Simulation summary

NbRu5 in Cmmm was studied in MACE-MPA-0 (machine-learned potential), where its VRH shear modulus G equals 133.1 GPa, its Hill Young's modulus EH equals 342.9 GPa, its Poisson's ratio (Voigt–Reuss–Hill average) equals 0.288, its polycrystalline longitudinal sound velocity equals 6.313 km/s, its aggregate shear-wave velocity VS equals 3.446 km/s and its Debye temperature ΘD from the average sound velocity equals 466.3 K. Within PET-MAD-S 1.6 (machine-learned potential), Rb2K2Ag2AsP in Pm is found to have a VRH shear modulus G of 11.08 GPa, a Hill Young's modulus EH of 28.56 GPa, a maximum phonon frequency at Γ (simulation cell) of 286.0 cm^-1, a ΔE_mix vs. P21/m RbKAgP and P21/m RbKAgAs of -0.131 meV/atom, a Poisson's ratio (Voigt–Reuss–Hill average) of 0.288 and a polycrystalline longitudinal sound velocity of 3.098 km/s. Within PBEsol, Pb2BiI in R-3m is found to have a VRH shear modulus G of 17.53 GPa, a Hill Young's modulus EH of 44.98 GPa, a C11 of 60.27 GPa, a C12 of 21.21 GPa, a C13 of 26.44 GPa and a C33 of 43.66 GPa. Within PBEsol, Mg4SnGeO8 in P3m1 is found to have a VRH shear modulus G of 45.17 GPa, a Hill Young's modulus EH of 118.8 GPa, a C11 of 155.1 GPa, a C12 of 72.69 GPa and a C13 of 58.85 GPa. Within PBEsol, cubic cadmium telluride (at 1 GPa) is found to have a VRH shear modulus G of 13.56 GPa, a Hill Young's modulus EH of 37.05 GPa, a C11 of 56.91 GPa, a C12 of 40.75 GPa and a C44 of 19.19 GPa. As measured, CdTe (F-43m) at ambient pressure has a shear modulus of 14.2 GPa. As measured, CdTe (cubic, F-43m) at ambient pressure has a Young's modulus of 36.52 GPa and a C44 of 20.4 GPa. As measured, CdTe (zincblende, F-43m) at ambient pressure has a C11 of 53.51 GPa (298 K) and a C12 of 36.81 GPa (298 K). Within PET-OMAD-S (machine-learned potential), Cd4Cu4As3P in I4mm is found to have a VRH shear modulus G of 13.44 GPa, a Hill Young's modulus EH of 38.28 GPa, a C11 of 86.55 GPa, a C12 of 81.18 GPa, a C13 of 73.23 GPa and a C33 of 141.5 GPa. Nb3Ta2Mo4 in P-3m1 was studied in MACE-MPA-0 (machine-learned potential), where its VRH shear modulus G equals 72.28 GPa, its Hill Young's modulus EH equals 197.8 GPa, its C11 equals 350.8 GPa, its C12 equals 191.6 GPa, its C13 equals 220.5 GPa and its C33 equals 293.0 GPa. Zr6CN5 in P4/mmm was studied in SevenNet-l3i5 (machine-learned potential), where its VRH shear modulus G equals 124.8 GPa, its Hill Young's modulus EH equals 319.5 GPa, its C11 equals 404.0 GPa, its C12 equals 197.4 GPa, its C13 equals 131.7 GPa and its C33 equals 446.8 GPa.